Calculations on the (100) surface of ZrNbN in P4/nmm (4.9 Å film) with DFT-r2SCAN yield a theoretical band-gap energy of 0.00 eV.
With HISS, we obtain for a (010)-oriented HgCd4S4Se surface in Imm2 (4.2 Å slab) a theoretical band-gap energy of 2.84 eV.
With DFT-r2SCAN, we obtain for the (110) surface of MnFe2Co in Pmm2 (7.9 Å film) a theoretical band-gap energy of 0.00 eV.
With r²SCAN+rVV10, we obtain for Rb5Cl4I in I4/mmm a theoretical band-gap energy of 4.46 eV.